With r2SCAN, we obtain for RbAc2NpO6(O2) (P2/m) an electron density of states mass of 12 m_e, an effective density of conduction states at 300 K of 9.9e+20 per cm³, a distance to the next conduction band of 0.66 eV, a hole mass of 4.5 m_e, a hole density of states mass of 6.2 m_e and an effective density of valence states at 300 K of 3.9e+20 per cm³.